Simulation summary

- oxygen adsorbed on Ir(111) after dosing 10 L O2 at 450 K: kinetic Monte Carlo on PET-MAD (a learned potential) oxygen surface coverage 0.64 ML
- S diffusion along the Si⁴⁺-O-Si⁴⁺ linkage in amorphous SiO2 (model E, site 42, Si-O-Si angle of 151°): PET-MAD (a learned potential) formation energy E_f relative to the atom in bulk crystalline Si 3.13 eV, activation energy for migration 0.0492 eV
- P migration along Ge–O–Si⁴⁺ (Ge replacing Si³⁺) at the Si(111)/SiO2 interface under -5.0% strain (model A, across bridge 25, Si–O–Si angle 142°): HSE06 (CP2K, on a learned potential's structure, spin orbit: False) formation energy E_f relative to the atom in bulk crystalline Si 1.62 eV, net energy change on hopping 1.39 eV
- substitutional Sn on Si site 9, coordinated by 5 Ti and 2 Si, on the film side of the interface between Si and amorphous Ti0.50Si0.50 (wide sample 10): PET-MAD (a learned potential, unrelaxed) segregation energy with respect to a bulk site -0.000551 eV